Computed values

Mg2SiO4 (space group Fd-3m), Pt substituting for Mg, 1 in 16 / MS1 (remark: doubtful: it includes the strain energy of another functional's geometry) / ΔE_sub 7.96 eV
(001)-oriented AuAg surface (space group Imma, No. 74), 10.1 Å film / MS-B86bl (remark: doubtful) / electron work function 4.48 eV
SrCrF4 (space group I4/mcm, No. 140), neutral Cr on the Sr site, 24-atom cell / r²SCAN / M_tot per cell 20 μ_B / maximum local spin moment 3.430 μ_B
CaY3Ni8 (space group Cm, No. 8), Cu replacing Ni (site 3 of 4), 1 in 24 / r2SCAN+rVV10 / density of states within about 0.4 eV of the Fermi energy 0.725 states/eV per atom